At the r²SCAN level, SnTaO3 [C2] shows a unit-cell edge length a of 5.320 Å, a lattice constant b of 9.186 Å, a c lattice constant of 7.054 Å, a crystal density of 6.886 g/cc, a mean nearest-neighbor separation of 2.033 Å and a ∠(a, c) of the conventional cell of 103.4 degrees. According to r²SCAN, a (001)-oriented tetragonal TaTi₂O₆ surface [P4₂/mnm] (d_slab = 8.9 Å) has a magnetic moment of 0.11 μ_B/atom. At the GGA-PBEsol level, a neutral Pt vacancy (11-fold site) in Pt5SiBi [P4/mmm] (28-atom cell) shows an electronic density of states near the Fermi level (within about 0.4 eV) of 0.421 states/eV per atom. According to DD-r2SCANH, Bi4CN35 [P1] (remark: doubtful) has a theoretical max. energy gap near EF of 2.424 eV. According to MS-B86bl, a neutral In-on-Ba antisite in BaIn2Sb [P4mm] (32-atom cell) has an electronic density of states near the Fermi level (within about 0.4 eV) of 0.259 states/eV per atom. At the r²SCAN level, Bi at the Te position (next to 3 Ga) in a sheet of In₂Ga₄Te₃S₃ (sublattice concentration 1/9) shows a unit-cell edge length a of 3.873 Å, a lattice constant b of 22.89 Å, a thickness t measured between outermost atomic centres of 5.607 Å, a ⟨dNN⟩ (dopant site, 3-fold coordination) of 2.788 Å and a relative variation of the area per atom of -1.243 %. At the SOGGA level, Se at the O position in cubic ReO₃ (sublattice concentration 1/24) (remark: doubtful: it includes the strain energy of another functional's geometry) shows a substitution energy of 4.25 eV. At the HSE level, Cl at the F position (site 3 of 4) in orthorhombic BaMgF₄ [Cmc2₁] (Cl doping level: 12.5%) shows a unit-cell edge length a of 4.018 Å, a lattice constant b of 14.80 Å, a c lattice constant of 6.799 Å, a mean dopant–nearest-neighbour distance of 2.460 Å and a relative variation of the volume per atom of 14.02 %. At the MACE-MPA-0 (machine-learned potential) level, a (110)-oriented tetragonal WPd₃Cu₂ surface [P4/mmm] (d_slab = 7.8 Å) shows a surface energy per unit area of 1.79 J/m2. At the OFR2 level, Ru at the Ir position in monoclinic Ba₂Ir₂BSn₂ [C2/m] (sublattice concentration 1/8) shows an electronic density of states near the Fermi level (within about 0.4 eV) of 0.415 states/eV per atom. At the HSE level, a (100)-oriented monoclinic InPS₂Se₂ surface [C2] (d_slab = 11.8 Å) shows an E_vac − E_VBM of 6.56 eV. At the HSE12s level, a (100)-oriented tetragonal Ru₂NiCuAl₄ surface [I4mm] (d_slab = 4.0 Å) shows an electronic density of states near the Fermi level (within about 0.2 eV) of 0.457 states/eV per atom. At the optPBE-vdW level, orthorhombic CrPd₅Au₆ [Immm] (remark: not the ground state; doubtful: it includes the strain energy of another functional's geometry) shows a formation energy of -0.06 eV atom⁻¹. At the HISS+SOC level, a (112̄0)-oriented trigonal VWTaC₃ surface [P3m1] (d_slab = 7.6 Å) shows an E_vac − EF of 4.22 eV. At the HSE level, Ir at the Zn position (site 5 of 8) in trigonal ZnS [P3m1] (sublattice concentration 1/24) shows a unit-cell edge length a of 3.837 Å, a c lattice constant of 25.11 Å, a ⟨dNN⟩ (dopant site, 4-fold coordination) of 2.373 Å and a relative variation of the volume per atom of 0.191 %. At the GGA-PBEsol level, Mg4ZnCdO6 [Pm] shows a VRH shear modulus G of 91.06 GPa, an aggregate Young's modulus Y (VRH) of 229.7 GPa, a highest Gamma-point phonon wavenumber of the calculated cell of 591.4 1/cm, a mixing energy relative to Mg₂ZnO₃ and Mg₂CdO₃ in the P2/m structure of 1.399 meV per atom, a Voigt-Reuss-Hill Poisson ratio ν_VRH of 0.261 and a longitudinal sound speed in the polycrystalline material of 7.444 km/s. According to mBEEF, a (100)-oriented orthorhombic SrAuGa₂Sn surface [Imm2] (d_slab = 4.4 Å) (remark: doubtful: it includes the strain energy of another functional's geometry) has a surface energy per unit area of 0.75 J/m2. At the HSE level, Ge at the Al position in rhombohedral Ba₂ZnAl [R3m] (sublattice concentration 1/7) shows an electronic density of states near the Fermi level (within about 0.4 eV) of 0.819 states/eV per atom. According to MACE-MPA-0 (machine-learned potential), rhombohedral CsCO₃ [R3̄c] (remark: doubtful: it relaxed to a cell whose proportions differ from the given one's by over 8%) has an elastic constant C44 of 4.92 GPa, a Voigt-Reuss-Hill Poisson ratio ν_VRH of 0.383, a longitudinal sound speed in the polycrystalline material of 3.091 km/s, a S-wave velocity of the polycrystalline material of 1.346 km/s and a Debye temperature from elastic constants of 158.4 K. According to HISS, a 2D form of rhombohedral MoSSe [R3m] (4-layer-thick film) (remark: doubtful) has a me* of 0.41 m_e. According to HSE, Pb at the Ag position (site 1 of 5) in tetragonal Au₃Ag₁₂Cu [P4/mmm] (sublattice concentration 1/24) has an electronic density of states near the Fermi level (within about 0.4 eV) of 0.263 states/eV per atom. According to HSEsol, the (100) surface of GaAl4N5 [I-4] (7.0 Å film) has a theoretical band gap Eg of 1.59 eV. At the r²SCAN level, tetragonal La₄PSe₂S [I4/mmm] shows a crystal density of 5.844 g/cc, a mean nearest-neighbor separation of 3.001 Å, a unit-cell edge length a of 6.041 Å, a c lattice constant of 12.09 Å, an avg. distance from Se to its 6 NNs of 3.022 Å and an avg. distance from S to its 6 NNs of 3.040 Å. In the lab, undoped TeO2 (amorphous) shows an optical gap of 3.79 eV (bulk glass). At the GW (G0W0 from HSE06) level, Ni substituting for Te in TeO2 [P212121] (25% Ni) shows a theoretical max. energy gap near EF of 2.862 eV and a theoretical HOMO-LUMO gap of 2.862 eV.